When Al(CH$_{3}$)$_{3}$ on Al-terminated θ-CuAl$_{2}$(001) with 8.2 preadsorbed Cl atoms per nm² (supercell area of 1.46 nm²) is calculated with rev-vdW-DF2 (remark: a rough estimate, and no saddle; the path's top lies elsewhere), the adlayer penetration energy, referenced to the gas-phase molecule is 0.22 eV.